EuCo2P2 (europium cobalt phosphide) (space group I4/mmm, No. 139), (101) slab, t_film = 10.6 Å by DFT (r2SCAN) -> work function φ 4.58 eV
Ta-Ni-Ga compound TaNiGa (space group P-62m, No. 189), (10-10) slab, t_film = 10.9 Å by DFT-PBEsol -> work function φ 4.34 eV
LaRuCoB2 (lanthanum ruthenium cobalt boride) (space group I-4m2, No. 119), (100) slab, t_film = 11.3 Å by hybrid DFT (HSE06) -> work function φ 3.99 eV
Y-Au-Cu-In compound YAuCuIn, (110) thin film, approx. thickness 10 Å, Cd instead of the outermost Au by DFT-PBEsol -> work function φ 4.14 eV
ordered Sc2In0.5Al0.5, (11-20) thin film, approx. thickness 7 Å, Cd instead of the outermost Al by DFT-PBEsol -> work function φ 3.86 eV
Sc-Mn-Rh compound Sc2MnRh3 (space group P-3m1, No. 164), (10-10) slab, t_film = 11.5 Å by AM05 -> work function φ 3.09 eV
Mn3Cu4Ge2 (manganese copper germanide) (space group P-62m, No. 189), (10-10) slab, t_film = 6.0 Å by r²SCAN+rVV10 -> work function φ 4.53 eV
W-Pt compound WPt4 (space group I4/m, No. 87), (110) slab, t_film = 13.2 Å by r²SCAN+D3(BJ)-ATM+SOC -> work function φ 5.08 eV
NbCoSi (space group P4/nmm), (001) surface, 18.5 Å film by r²SCAN+rVV10 -> work function φ 3.40 eV
Ba6Sr2Pd (space group Fm-3m), (111) surface, 7.2 Å film by HISS -> work function φ 2.24 eV
Mo2GaB (molybdenum gallium boride) (space group P63/mmc, No. 194), (11-20) slab, t_film = 7.7 Å by vdW-DF3-opt2 -> work function φ 4.42 eV
Ti-Pt compound TiPt2, (010) thin film, thickness: approx. 8 Å by DFT-PBEsol -> work function φ 4.60 eV
Mn3Sb (manganese antimonide), (111) thin film, approx. thickness 9 Å, Ni instead of the outermost Mn by rMS-RPBEl -> work function φ 4.32 eV
LaNiSnSi (lanthanum nickel tin silicide) (space group Cmcm, No. 63), (001) slab, t_film = 6.5 Å by DFT (r2SCAN) -> work function φ 3.92 eV
Ba-Mn-Bi compound BaMn2Bi2 (space group I4/mmm, No. 139), (101) slab, t_film = 12.9 Å by hybrid DFT (HSE06) (remark: not the ground state; doubtful) -> work function φ 4.10 eV
La-Ga-Sn compound La6GaSn2 (space group P-62m, No. 189), (10-10) slab, t_film = 21.2 Å by AM05 -> work function φ 1.67 eV
Mg3CuAl3Ge2 (magnesium copper aluminum germanide) (space group P-62m, No. 189), (10-10) slab, t_film = 11.6 Å by r²SCAN+D3(BJ) -> work function φ 3.86 eV
LaRhAl2, (001) film, about 11 Å thick (on the ordered crystal's own axes), with Ga for the outermost Al by DFT-PBEsol -> work function φ 4.03 eV
La2NiAu2 (space group C2/m), (001) surface, 10.5 Å film by DFT-PBEsol -> work function φ 3.02 eV
Ca-Pd-Sn compound CaPd2Sn (space group Pmmn, No. 59), (010) slab, t_film = 10.2 Å by DFT-PBEsol -> work function φ 4.02 eV
LaNi2SbN (space group Cmcm, No. 63), (100) slab, t_film = 5.6 Å by DFT-PBEsol -> work function φ 4.12 eV
LaBiTe (space group Pnma), (100) surface, 12.0 Å film by DFT (r2SCAN) -> work function φ 4.47 eV
Pt-Ag compound PtAg2 (space group P2/m, No. 10), (100) slab, t_film = 6.9 Å by HISS -> work function φ 4.81 eV
ScPt2Si2 (scandium platinum silicide) (space group P4/nmm, No. 129), (100) slab, t_film = 9.7 Å by DFT-PBEsol -> work function φ 4.54 eV